crystal	case	method	remark	C_Q (e²qQ/h) of ¹⁷O [MHz]	quadrupolar asymmetry parameter η_Q
amorphous In-Ga-Zn oxide (In:Ga:Zn = 2:1:3)	O atom (bonded to 3 In; to 4 In without the defect; 3.70 Å from the defect) at interstitial H (charge +1; as a hydroxyl; nearest metals Zn at 2.4 Å, Zn at 2.5 Å, In at 2.5 Å, Ga at 2.7 Å and In at 2.7 Å)	r2SCAN	such values missed their lab check; a learned potential made the glass; includes a lasting rearrangement of the glass	4.60	0.78